Simulation summary

tetragonal La3Sn4Bi (space group I4/mcm), neutral V_{La} center (8-fold site), 32-site supercell / r2SCAN / mean outward shift of the defect site's first shell of neighbours: -0.031 Å / largest shift of a host atom: 0.116 Å
triclinic In4Al3P3As4 (space group P1), neutral As_{In} center (site 2 of 4), 42-site supercell, all Δμ = 0 relative to the elemental phases / r2SCAN / defect formation energy: 1.93 eV
tetragonal CoPtPdNi(100) slab (space group I-4m2), 5.6-Å-thick slab / vdW-DF-cx (remark: doubtful) / spin polarisation near the Fermi level: -72.70 %
Sr5BiAs2 (space group I4/mcm), neutral Sr vacancy (3-fold site), 32-atom cell, from the pure elements / r2SCAN / defect formation energy: 1.72 eV
Mg2HgZn2Te5 (space group Imm2), (100) surface, 6.7 Å film / r2SCAN / electron affinity: 3.41 eV
monoclinic Sr2NiPt5Ga8 (space group Cm), dopant pair: middle / HSE06 (remark: doubtful: it includes the strain energy of another functional's geometry) / interaction energy of the pair (negative for attraction): -0.235 eV
tetragonal La2Pt4AlGe3 (space group P-4m2), Y_{La} center, 1/8 substitution / HSE06 (remark: doubtful: the cells may differ in a second way, such as a distortion that only some of them made, so their differences needn't come from the stated change) / density of states within about 0.4 eV of the Fermi level: 0.392 states/eV per atom
orthorhombic Sc2Mn2Fe3CoC2 (space group Fmmm) / PBEsol / mean distance from Fe to its 2 nearest neighbours: 1.899 Å
CuGeNO (space group Pmc21), (110) surface, 8.4 Å film / PBEsol+D3(BJ) / work function: 5.37 eV
Sn7Ge2Si5 (space group Imm2), Al substituting for Sn (site 6 of 7), 1 in 14 / PBEsol (remark: doubtful: it relaxed to a cell whose proportions differ from the given one's by over 8%) / substitution energy: 0.03 eV
orthorhombic K2PdF3Br(010) slab (space group Amm2), 9.9-Å-thick slab / HISS+SOC / calculated smallest direct gap: 3.612 eV
stannite Cu2HgSnSe4, Mg_{Sn} center, 1/4 substitution / HSE06 (remark: doubtful: it includes the strain energy of another functional's geometry) / substitution energy: -0.14 eV